formula & symmetry & theory & result & expt. \\
\hline
Co$_2$PdPt$_2$ & I4mm, No. 107 & r²SCAN & mass density 14.93 g/cm^3; energy above the convex hull of competing phases 11 meV per atom; cohesive energy E$_c$ 5.09 eV atom⁻¹; electronic DOS g(E$_F$) 0.67 per eV per atom & - \\
BaFeCu$_5$As$_2$ & P4/mmm, No. 123 & r2SCAN+rVV10 & mass density 7.18 g/cm^3; energy above the convex hull of competing phases 36 meV per atom; cohesive energy E$_c$ 4.09 eV atom⁻¹; electronic DOS g(E$_F$) 0.22 per eV per atom & - \\
Ag$_2$Se & P4$_2$/m, No. 84 & r²SCAN & mass density 6.63 g/cm^3; energy above the convex hull of competing phases 6 meV per atom; cohesive energy E$_c$ 2.88 eV atom⁻¹ & Ag2Se (P212121): density 8 g/cm³, cohesive energy 2.91 eV per atom (heats of formation) \\
TiOF$_2$ & P-6m2, No. 187 & r²SCAN & mass density 2.79 g/cm^3; cohesive energy E$_c$ 5.86 eV atom⁻¹ & TiOF2 (cubic, Pm-3m): density 3.09 g/cm³ (X-ray diffraction) \\
double perovskite Ba$_2$InTaO$_6$ & - & PBE & mass density 7.54 g/cm^3; energy above the convex hull of competing phases -50 meV per atom; cohesive energy E$_c$ 5.96 eV atom⁻¹ & - \\
Li$_3$Ga$_3$Se$_4$S$_2$ & C2, No. 5 & PBE & mass density 3.72 g/cm^3; energy above the convex hull of competing phases 12 meV per atom; cohesive energy E$_c$ 3.39 eV atom⁻¹ & - \\
MnFeCl$_4$ & P-42$_1$m, No. 113 & r2SCAN+U & mass density 3.15 g/cm^3; energy above the convex hull of competing phases 21 meV per atom & - \\
cubic PbHfO$_3$ & Pm-3m, No. 221 & r²SCAN & mass density 10.21 g/cm^3; energy above the convex hull of competing phases 61 meV per atom; cohesive energy E$_c$ 6.26 eV atom⁻¹ & - \\
Tl2Ti2O5 & C2/c & r2SCAN+U & mass density 7.00 g/cm^3; energy above the convex hull of competing phases 100 meV per atom & - \\
Li$_2$MnSnSe$_4$ & I-4, No. 82 & r2SCAN+rVV10 & mass density 4.17 g/cm^3; energy above the convex hull of competing phases -4 meV per atom; cohesive energy E$_c$ 3.57 eV atom⁻¹ & Li2MnSnSe4 (orthorhombic): density 4.126 g/cm³ (calculated from X-ray cell) \\
V6BeSn & Pm-3 & PBE & mass density 6.48 g/cm^3; energy above the convex hull of competing phases 108 meV per atom; cohesive energy E$_c$ 4.87 eV atom⁻¹; electronic DOS g(E$_F$) 1.41 per eV per atom & - \\
CaZn$_2$P$_2$ & P-3m1, No. 164 & r²SCAN & mass density 4.07 g/cm^3; cohesive energy E$_c$ 3.21 eV atom⁻¹ & - \\